{"formula": "cubic O3Sc2", "case": "gold on the scandium site, Wyckoff position 24d, coordinated by 6 O at an average distance of 2.12 Å", "xc": "HSE", "remark": "a charge may not be stable", "zero-phonon line for hole capture in charge state -1 [eV]": 3.14, "d_FC (hole capture, initial charge state -1) [eV]": 1.32, "mean phonon energy of the q → q + 1 hole-capture transition with q = -1 [meV]": 63, "Huang–Rhys factor (lower bound) for hole capture in the -1 charge state": 20.8, "classical barrier for nonradiative hole capture in charge state -1 [eV]": 0.63, "emission peak energy for radiative hole capture in charge state -1 [eV]": 1.82}
{"formula": "alpha-As2Se3", "case": "interstitial chromium", "xc": "r²SCAN+rVV10 with HSE06 band edges", "remark": "a lower state may be missing", "zero-phonon line for hole capture in charge state +1 [eV]": 1.12, "d_FC (hole capture, initial charge state +1) [eV]": 0.17, "mean phonon energy of the q → q + 1 hole-capture transition with q = +1 [meV]": 15, "Huang–Rhys factor (lower bound) for hole capture in the +1 charge state": 11.4, "classical barrier for nonradiative hole capture in charge state +1 [eV]": 1.29, "emission linewidth at 300 K for hole capture by the +1 charge state [eV]": 0.23}
{"formula": "tetragonal MgSe2Zn", "sg": "P-4m2", "case": "palladium on the zinc site, ordered phase of the alloy", "xc": "r²SCAN+rVV10 with HSE06 band edges", "zero-phonon line for hole capture in charge state -1 [eV]": 1.69, "d_FC (hole capture, initial charge state -1) [eV]": 0.30, "mean phonon energy of the q → q + 1 hole-capture transition with q = -1 [meV]": 26, "Huang–Rhys factor (lower bound) for hole capture in the -1 charge state": 11.6, "classical barrier for nonradiative hole capture in charge state -1 [eV]": 1.57, "emission linewidth at 300 K for hole capture by the -1 charge state [eV]": 0.31}
{"formula": "zinc-blende SZn", "sg": "F-43m", "case": "boron on the zinc site", "xc": "HSE", "remark": "a charge may not be stable; this method missed its lab check on levels", "zero-phonon line for hole capture in charge state 0 [eV]": 3.18, "d_FC (hole capture, initial charge state 0) [eV]": 1.05, "mean phonon energy of the q → q + 1 hole-capture transition with q = 0 [meV]": 25, "Huang–Rhys factor (lower bound) for hole capture in the 0 charge state": 42.2, "classical barrier for nonradiative hole capture in charge state 0 [eV]": 1.08, "emission peak energy for radiative hole capture in charge state 0 [eV]": 2.13}
{"formula": "Ga3AlP4", "sg": "P-43m", "case": "Sr on Ga's site, an ordered alloy", "xc": "HSE", "remark": "not checked against measurements", "zero-phonon transition energy for electron capture by the q = 0 defect [eV]": 1.70, "d_FC (electron capture, initial charge state 0) [eV]": 0.18, "average phonon energy for electron capture in charge state 0 [meV]": 31, "classical barrier for nonradiative electron capture in the 0 charge state [eV]": 3.25, "PL peak position for radiative electron capture by the 0 charge state [eV]": 1.52, "photoluminescence linewidth at 300 K for recombination of a conduction-band electron with the defect in charge state 0 [eV]": 0.24}
{"formula": "zircon (O4SiZr)", "case": "copper on the silicon site", "xc": "r²SCAN with HSE06 band edges", "remark": "this method missed its lab check on levels", "zero-phonon transition energy for electron capture by the q = -1 defect [eV]": 3.42, "d_FC (electron capture, initial charge state -1) [eV]": 0.94, "average phonon energy for electron capture in charge state -1 [meV]": 75, "lower-bound Huang-Rhys factor for capture of an electron by the defect with charge -1": 12.6, "classical barrier for nonradiative electron capture in the -1 charge state [eV]": 1.63, "photoluminescence linewidth at 300 K for recombination of a conduction-band electron with the defect in charge state -1 [eV]": 0.66}
{"formula": "cubic Al3As4In", "sg": "P-43m", "case": "interstitial ruthenium, ordered phase of the alloy", "xc": "DD-RSH-CAM", "remark": "a lower state may be missing; this method missed its lab check on levels", "zero-phonon transition energy for electron capture by the q = +1 defect [eV]": 1.47, "d_FC (electron capture, initial charge state +1) [eV]": 0.23, "average phonon energy for electron capture in charge state +1 [meV]": 27, "lower-bound Huang-Rhys factor for capture of an electron by the defect with charge +1": 8.6, "classical barrier for nonradiative electron capture in the +1 charge state [eV]": 1.69, "PL peak position for radiative electron capture by the +1 charge state [eV]": 1.24}
{"formula": "cubic CdMg3Te4", "sg": "P-43m", "case": "iridium on the magnesium site, ordered phase of the alloy", "xc": "r²SCAN+rVV10 with HSE06 band edges", "zero-phonon transition energy for electron capture by the q = +1 defect [eV]": 1.88, "d_FC (electron capture, initial charge state +1) [eV]": 0.30, "average phonon energy for electron capture in charge state +1 [meV]": 19, "lower-bound Huang-Rhys factor for capture of an electron by the defect with charge +1": 16.1, "classical barrier for nonradiative electron capture in the +1 charge state [eV]": 2.07, "photoluminescence linewidth at 300 K for recombination of a conduction-band electron with the defect in charge state +1 [eV]": 0.30}
{"formula": "tetragonal Al2AsSb", "sg": "P-4m2", "case": "iron on the aluminum site, ordered phase of the alloy", "xc": "HSE", "remark": "may be too deep; this method missed its lab check on levels", "zero-phonon transition energy for electron capture by the q = 0 defect [eV]": 0.85, "d_FC (electron capture, initial charge state 0) [eV]": 0.12, "average phonon energy for electron capture in charge state 0 [meV]": 38, "lower-bound Huang-Rhys factor for capture of an electron by the defect with charge 0": 3.1, "classical barrier for nonradiative electron capture in the 0 charge state [eV]": 1.14, "PL peak position for radiative electron capture by the 0 charge state [eV]": 0.74}
{"formula": "InAlP2", "sg": "P-4m2", "case": "Sn on Al's site", "xc": "DD-RSH-CAM", "remark": "a lower state may be missing; a charge may not be stable; this method missed its lab check on levels", "zero-phonon line for hole capture in charge state 0 [eV]": 2.15, "d_FC (hole capture, initial charge state 0) [eV]": 0.34, "mean phonon energy of the q → q + 1 hole-capture transition with q = 0 [meV]": 36, "Huang–Rhys factor (lower bound) for hole capture in the 0 charge state": 9.4, "classical barrier for nonradiative hole capture in charge state 0 [eV]": 2.44, "emission peak energy for radiative hole capture in charge state 0 [eV]": 1.81}